First-principles data

Calculations on Ag substituting for Cu in Co7Cu (space group Fm-3m) (1 in 4) with PBEsol yield a ΔE_sub of 1.17 eV.
Calculations on an antimony dopant on a phosphorus site (next to 4 In) in In5GaP4As2 (space group P-4m2) (1 out of 8) with PBEsol+D3(BJ) (remark: doubtful: it includes the strain energy of another functional's geometry) yield a ΔE_sub of 0.61 eV.
With PBEsol, we obtain for a vanadium dopant on a uranium site in cubic double perovskite Ba2UZnO6 (1 out of 4) a ΔE_sub of 4.68 eV.
Calculations on a zirconium dopant on a scandium site in Fr2RbScF6 (space group Fm-3m) (1 out of 4) with PBEsol yield a ΔE_sub of 2.85 eV.